Simulation summary

## surface reaction HCHO* → CH2* + O* over Ru(0001) in the presence of 2.5 adsorbed acac groups per nm², 1.59 nm² cell, acac: acetylacetonate
RPBE//rev-vdW-DF2 results
remark: not checked against measurements
reaction energy (each species adsorbed separately): -1.01 eV

## Al vacancy near the interface of SiO2 deposited on the polar faces of Al0.25Ga0.75N, distance into Al0.25Ga0.75N from interface 1 of 3.1 Å, interface 1 being the metal-polar (0001) face of Al0.25Ga0.75N against SiO2, neighbours 4 N
TASK results
remark: one site in one model; the defect moves or rebonds away from this site; not converged with the cell's size; an unsure charge correction; the same calculation in HSE06 missed its lab check
effective correlation energy U (charge +3): 1.59 eV

## 4H-CSi (P6_3mc), iron on the carbon site, 4H polytype, quasi-cubic (k) C site, q = +1, 1 unpaired electron, Fe relaxed off-site into an interstitial-plus-vacancy-like configuration, no free-carrier scattering, 1×10²⁰ cm⁻³
PBEsol (partly with r2SCAN force constants) + T-matrix and Boltzmann transport results
remark: the same calculation in r2SCAN missed its lab check on dopants that give free carriers; leaves out scattering by the defect's spin or reorientation; from a small supercell, whose images affect the defect strongly
mean phonon-defect scattering rate from the mass change alone (2 THz): 0.22 ns⁻¹
mean phonon-defect scattering rate from the mass change alone (3 THz): 1.4 ns⁻¹
mean phonon-defect scattering rate from the mass change alone (4 THz): 5.9 ns⁻¹
mean phonon-defect scattering rate from the mass change alone (6 THz): 82 ns⁻¹
mean phonon-defect scattering rate from the mass change alone (8 THz): 93 ns⁻¹
mean phonon-defect scattering rate from the mass change alone (12 THz): 47 ns⁻¹

## h-BN (P6_3/mmc), aluminum on the boron site, at the measured lattice, charge -1, spin 1/2, about Cs symmetry, nucleus: N with 3 B at 1.43 to 1.49 Å, 1.49 Å from the atom with the most spin, mean of 2 alike
HSE results
remark: this charge is never the stable one
net p spin on the atom (in its PAW sphere): 0.021 electrons